First-principles data

With DFT-r2SCAN, we obtain for Eu2GaAl3 [R-3m, rhombohedral] a computed band gap of 0.00 eV.